In2Al5P6As [R3m], +1.5% biaxial strain in the (11-20) plane by GGA-PBEsol → hole mass (harmonic mean over directions) 0.307 m_e, energy relative to the unstrained cell 4.751 meV/atom, mean in-plane stress, positive in tension 2.290 GPa
monoclinic Ba2BiTaO6 by HSE (remark: doubtful) → hole mass (harmonic mean over directions) 0.394 m_e
tetradymite-type Bi2Se2Te, +1.5% isotropic strain within the (11-20) plane by r2SCAN+D3(BJ) (remark: doubtful) → hole mass (harmonic mean over directions) 0.428 m_e
LiAuH2S2 [Pm, monoclinic], pressurized to 12 GPa by GGA-PBEsol → hole mass (harmonic mean over directions) 0.302 m_e
C2H3N [P2_1/c, monoclinic], pressurized to 6 GPa by rVV10 → hole mass (harmonic mean over directions) 2.511 m_e
CSe2 [Pbcn, orthorhombic], pressurized to 6 GPa by HISS (remark: doubtful) → hole mass (harmonic mean over directions) 0.360 m_e
Sr2TeI2 [P-3m1, trigonal] by LDA → hole mass (harmonic mean over directions) 0.623 m_e, median energy of the optical transitions 5.652 eV
BaCdSn2O6 [R32, rhombohedral] by r²SCAN (remark: doubtful) → hole mass (harmonic mean over directions) 2.823 m_e
Cd7MgS6Se2 [P3m1, trigonal] by r²SCAN → hole mass (harmonic mean over directions) 0.490 m_e
ordered CdS0.125Se0.875 [P3m1, trigonal] by GGA-PBEsol → hole mass (harmonic mean over directions) 0.186 m_e
Ruddlesden–Popper Ba3Hf2S7 [I4/mmm, tetragonal], +1.2% shear, axes [110] and [001] by r²SCAN → hole mass (harmonic mean over directions) 0.815 m_e, energy relative to the unstrained cell 0.322 meV/atom, shear stress 0.324 GPa
ZnIn2GeO6 [R3] by vdW-DF-C09 → hole mass (harmonic mean over directions) 2.150 m_e
LuInO3 [R3c, rhombohedral], using the LuBiO3 cell parameters by HSE (remark: doubtful) → hole mass (harmonic mean over directions) 0.793 m_e
Pb4SnSe2Te3 [Imm2, orthorhombic], +4.5% isotropic strain within the (010) plane by r²SCAN → hole mass (harmonic mean over directions) 0.206 m_e, energy relative to the unstrained cell 26.49 meV/atom, mean in-plane stress, positive in tension 2.584 GPa
MgLa2Te4 [R-3m, rhombohedral] by LDA → hole mass (harmonic mean over directions) 0.795 m_e
C12H16NiO2S8 [P-1, triclinic], pressurized to 2 GPa by rVV10 (remark: doubtful) → hole mass (harmonic mean over directions) 1.484 m_e
anticotunnite Li2O by WC (remark: doubtful) → hole mass (harmonic mean over directions) 1.515 m_e
C18H8N4O2 [C2/m, monoclinic], uniaxial strain ∥ [100]: +2%, transverse dimensions constant by rVV10 (remark: doubtful) → hole mass (harmonic mean over directions) 1.865 m_e
C4H9Cl2F3O3PTeSb [P2_1/c, monoclinic] by vdW-DF-cx → hole mass (harmonic mean over directions) 3.799 m_e
SrCaY4O8 [F-43m], -2.4% biaxial strain in the (001) plane by r²SCAN → hole mass (harmonic mean over directions) 1.552 m_e, energy relative to the unstrained cell 8.398 meV/atom, mean in-plane stress, positive in tension -3.357 GPa
Li2TlGaSe4 [I-42m, tetragonal], +4.5% shear, axes [001] and [110] by GGA-PBEsol → hole mass (harmonic mean over directions) 0.310 m_e, energy relative to the unstrained cell 2.358 meV/atom, shear stress 0.677 GPa
Cs2HgSnS4 [C2, monoclinic] by r²SCAN (remark: doubtful) → hole mass (harmonic mean over directions) 2.501 m_e
Bi2Se3 [P21/m] by LDA (remark: doubtful) → hole mass (harmonic mean over directions) 0.697 m_e; vs observed: Bi2Se3 (R-3m): hole mass 0.12 m_e
ScCsSe2O8 [P-3m1, trigonal] by LDA (remark: doubtful) → hole mass (harmonic mean over directions) 3.285 m_e